Simulation summary

SbGaSe2Te, sheet, +0.5% biaxial strain in its plane
functional: MACE-MPA-0 (machine-learned potential)
E_strained − E_unstrained: 0.332 meV/atom
average in-plane stress (tensile positive): 0.381 N/m

GeSi2 (P-3m1, No. 164), -2.4% [1-100] uniaxial strain
functional: PET-MAD-S 1.6 (machine-learned potential)
E_strained − E_unstrained: 4.994 meV/atom
uniaxial normal stress (compression negative): -3.211 GPa

CaSrNF (R3m), +0.5% biaxial strain in the (0001) plane
functional: DFT-r2SCAN
E_strained − E_unstrained: 0.317 meV/atom
mean in-plane normal stress in the tension-positive convention: 0.764 GPa

ordered InP0.8As0.2 (R3m, No. 160), +3% equibiaxial strain in (0001)
functional: GFN1-xTB (tight binding)
E_strained − E_unstrained: 16.28 meV/atom
mean in-plane normal stress in the tension-positive convention: 3.183 GPa

In4PAsSb2 (R3m, No. 160), -1% equibiaxial strain in (0001)
functional: DFT-PBE
E_strained − E_unstrained: 1.859 meV/atom
mean in-plane normal stress in the tension-positive convention: -0.934 GPa

AgInFe2Te4 (I-42m, No. 121), -1.5% equibiaxial strain in (001)
functional: MACE-MPA-0 (machine-learned potential)
E_strained − E_unstrained: 1.865 meV/atom
mean in-plane normal stress in the tension-positive convention: -0.626 GPa

BiSb5Te9, free-standing 2D crystal, uniaxially strained by +2% along a shortest lattice vector
functional: PET-OMat-S (machine-learned potential)
E_strained − E_unstrained: 1.941 meV/atom
σ2D (uniaxial, tensile positive): 0.897 N/m

rutile MgF2, +2% biaxial strain parallel to (001), zero out-of-plane strain
functional: DFT-PBE
E_strained − E_unstrained: 4.543 meV/atom
mean in-plane normal stress in the tension-positive convention: 3.766 GPa

ilmenite CdSnO3, -1% equibiaxial strain in (0001)
functional: MACE-MPA-0 (machine-learned potential)
E_strained − E_unstrained: 2.364 meV/atom
mean in-plane normal stress in the tension-positive convention: -2.817 GPa

1T-PdTe2, -2% [1-100] uniaxial strain
functional: MACE-MPA-0 (machine-learned potential)
E_strained − E_unstrained: 1.894 meV/atom
uniaxial normal stress (compression negative): -1.183 GPa

HgZn2Sn3P6 (P-4m2, No. 115), +1.5% equibiaxial strain in (001)
functional: PET-OMat-S (machine-learned potential)
E_strained − E_unstrained: 2.984 meV/atom
mean in-plane normal stress in the tension-positive convention: 1.301 GPa

MgCdZn2S4 (P3m1), +1.5% uniaxial strain along [0001]
functional: DFT-PBEsol
E_strained − E_unstrained: 1.400 meV/atom
uniaxial normal stress (compression negative): 1.415 GPa

ZrPtS4 (C2/m, No. 12), +1.5% biaxial strain parallel to (100), zero out-of-plane strain
functional: PET-OMat-S+D3(BJ) (machine-learned potential)
E_strained − E_unstrained: 4.289 meV/atom
mean in-plane normal stress in the tension-positive convention: 2.094 GPa

AgCuGa2Se4 (I-4, No. 82), +2% biaxial strain parallel to (001), zero out-of-plane strain
functional: DFT-PBEsol
E_strained − E_unstrained: 7.699 meV/atom
mean in-plane normal stress in the tension-positive convention: 2.595 GPa

LiInO2 (I41/amd), +2.4% biaxial strain in the (001) plane
functional: PET-MAD-S 1.6 (machine-learned potential)
E_strained − E_unstrained: 8.246 meV/atom
mean in-plane normal stress in the tension-positive convention: 4.856 GPa

PtNi3 (Cmmm, No. 65), [010]–[100] shear strain: +3%
functional: MEAM (force field)
E_strained − E_unstrained: 3.296 meV/atom
shear stress σs: 2.900 GPa

Ba4Ta2O9 (P63/m), +2.4% biaxial strain in the (0001) plane, other dimensions held
functional: DFT-r2SCAN
E_strained − E_unstrained: 12.95 meV/atom
mean in-plane normal stress in the tension-positive convention: 4.657 GPa

Ti2CuAl (P4/mmm), +0.5% biaxial strain in the (001) plane
functional: PET-OMAD-S (machine-learned potential)
E_strained − E_unstrained: 0.175 meV/atom
mean in-plane normal stress in the tension-positive convention: 0.366 GPa

wurtzite InAs (P63mc), -1.5% biaxial strain in the (0001) plane
functional: DFT (LDA)
E_strained − E_unstrained: 5.195 meV/atom
mean in-plane normal stress in the tension-positive convention: -1.985 GPa

Fe2CoNiB4 (Pm, No. 6), +1% equibiaxial strain in (001)
functional: PET-OMat-S (machine-learned potential)
E_strained − E_unstrained: 2.037 meV/atom
mean in-plane normal stress in the tension-positive convention: 4.085 GPa

L12 TiCo3, -3% biaxial strain parallel to (110), zero out-of-plane strain
functional: DFT-PBEsol
remark: doubtful
E_strained − E_unstrained: 18.90 meV/atom

RuCo (C2/m), +2.25% uniaxial strain along [010]
functional: MACE-MPA-0 (machine-learned potential)
E_strained − E_unstrained: 5.725 meV/atom
uniaxial normal stress (compression negative): 6.415 GPa

GaAlAsSb (R3m, No. 160), [1-100]–[11-20] shear strain: +3%
functional: SevenNet-l3i5+D3(BJ) (machine-learned potential)
E_strained − E_unstrained: 1.916 meV/atom
shear stress σs: 0.800 GPa

ordered CdSe0.2Te0.8 (I-4, No. 82), +4.5% uniaxial deformation along [110], cell otherwise fixed
functional: PET-OMat-S+D3(BJ) (machine-learned potential)
E_strained − E_unstrained: 11.90 meV/atom
uniaxial normal stress (compression negative): 2.472 GPa